Calculated properties

Within DFT (r2SCAN), a carbon–hydrogen defect pair (C_N–Hᵢ) in h-boron nitride (at the experimental lattice parameters, charge state 0) (remark: such values missed their lab check, which had only other elements) is found to have an initial-state E_B(defective) − E_B(pristine) for B 1s, averaged over 3 atoms 1.7 Å from the defect center of -0.66 eV, an initial-state B 1s core-level binding energy shift relative to the pristine crystal for an atom 2.7 Å from the defect center of 0.09 eV, an initial-state B 1s core-level binding energy shift relative to the pristine crystal for an atom 3.0 Å from the defect center of 0.05 eV and an initial-state E_B(defective) − E_B(pristine) for B 1s, averaged over 3 atoms 3.9 Å from the defect center of -0.11 eV.